Crystal	Case	Method	Remark	Core-level Cl 2p3/2 binding energy (from the vacuum level of the adsorbate-free surface, calibrated to one measured line) [eV]
pristine monoclinic HfO2(001)	Cl atom (bonded to 2 Hf of the surface) of reacted SiCl4 (split into Cl3Si (on Hf and O) and Cl (on Hf)), surface concentration Γ = 0.95 nm⁻²	PBEsol ΔSCF on r²SCAN+rVV10 geometries	its lab check passed, but had no case like this; the surface is metastable, as it has a lower form; includes a rearrangement of the slab; other products may be lower	204.72